Simulation summary

With derived from the RPA on formation and cohesion (on r²SCAN's orbitals), we obtain for Cs2PtH6 (space group Fm-3m) an E_form(RPA) normalised by the number of H atoms of -0.59 eV.